DFT results

Be2GeSiAs4 in I-4, tetragonal / r²SCAN / cell volume per atom: 19 Å³/atom